Formula	System	Functional	Remark	Result
OH-terminated amorphous HfO2 (6.7 OH nm⁻²)	reaction HfCl4 → HfCl3* + Cl* at a full inhibitor layer of 1,2-ethanedithiol (bound by ethanedithiol + OH* → C2H5S2* + H2O; 3.3 per nm²), less one molecule per cell,, A = 1.19 nm², P = 10 Pa	transition-state theory on rev-vdW-DF2//r²SCAN+rVV10	not checked against measurements; from a constrained structure, not a true saddle; one patch of a glass that a learned potential made; the inhibitors move aside, over an unknown barrier; the top may be a constrained point on the way into the layer; with estimated vibrations	log10 of the rate constant of the reaction from the adsorbed state in s⁻¹ (250 °C) 8.4
α-cristobalite SiO2(101) with a surface Si-H density of 4.9 nm⁻²	RuO4 adsorbed, 1.63 nm² periodic slab model	optB88-vdW//r²SCAN+rVV10	not checked against measurements; a lower, reacted state exists	molecular adsorption energy (negative if bound) -0.36 eV
clean Ru(10-10)	reaction MoCl5 → MoCl4* + Cl* at a full inhibitor layer of aniline (bound by aniline → C6H6N* + ½ H2; 3.3 per nm²), less one molecule per cell,, A = 0.92 nm², P = 10 Pa	transition-state theory on rev-vdW-DF2//r²SCAN+rVV10	not checked against measurements; its electronic state is in doubt; r2SCAN+rVV10's magnetism here may be an artefact; the inhibitors move aside, over an unknown barrier; with estimated vibrations	log10 of the forward rate per site in s⁻¹, ignoring the reverse reaction (400 °C) 4.1
bare W(110)	reaction Mo(cht)(CO)3 → C10H7MoO3* + H* (by C-H scission; Mo(cht)(CO)3 = tricarbonyl(cycloheptatriene)molybdenum) at a full inhibitor layer of butanal (bound by butanal → C4H7O* + ½ H2; 4.0 per nm²), less one molecule per cell,, 1.48 nm² cell, gas at 10 Pa	transition-state theory on optB88-vdW//r²SCAN+rVV10	not checked against measurements; the inhibitors move aside, over an unknown barrier; with estimated vibrations	log10 of the rate constant of the reaction from the adsorbed state in s⁻¹ (250 °C) -11.0
clean TiN(100) surface	reaction Ru(EtCp)2 → C14H17Ru* + H* (by C-H scission, on the surface's metal atoms; Ru(EtCp)2 = bis(ethylcyclopentadienyl)ruthenium) at a full inhibitor layer of octylphosphonic acid (bound by OctPO3H2 → PC8H18O3* + ½ H2; 5.0 per nm²), 1.78 nm² periodic slab model	r²SCAN+rVV10	not checked against measurements; from a constrained structure, not a true saddle; its electronic state is in doubt	activation barrier (from the adsorbed state) 3.39 eV
Cu(100)-c(2×2)-Cl (fourfold hollow sites)	reaction RuO4 → RuO3* + O*, 1.01 nm² periodic slab model	RPBE//r²SCAN+rVV10	r2SCAN+rVV10 missed its lab check on barriers; a higher saddle may lie on the way; other bonds change too; the saddle may be that of another motion	activation barrier (from the adsorbed state) 1.93 eV; transition-state energy (relative to the separated reactants) 2.13 eV
OH-terminated amorphous Al2O3 (7.2 OH nm⁻²)	reaction O-[C10H23Si]* + MoO2Cl2 → O-MoOCl2(O[C10H23Si])* at a full inhibitor layer of (dimethylamino)dimethyl(octyl)silane (bound by SiMe2(nOct)(NMe2) + H* → SiC10H23* + C2H7N; 2.7 per nm²), less one molecule per cell,, A = 1.11 nm², P = 10 Pa	transition-state theory on rev-vdW-DF2//r²SCAN+rVV10	not checked against measurements; one patch of a glass that a learned potential made; the slab has a lower form; with estimated vibrations	log10 of the rate constant of the reaction from the adsorbed state in s⁻¹ (400 °C) 3.2
OH-terminated amorphous InGaZnO4 (6.9 OH nm⁻²)	reaction Ru(PhEt)(Et-chd) → Ru(PhEt)* + Et-chd (Ru(PhEt)(Et-chd) = (1-ethyl-1,4-cyclohexadiene)(ethylbenzene)ruthenium), A = 1.16 nm², P = 10 Pa	transition-state theory on rev-vdW-DF2//r²SCAN+rVV10	not checked against measurements; one patch of a glass that a learned potential made; the slab has a lower form; with estimated vibrations	Arrhenius activation energy of desorption of the gaseous product (250 °C) 0.66 eV; log10 of the rate constant of desorption of the gaseous product in s⁻¹ (250 °C) 8.0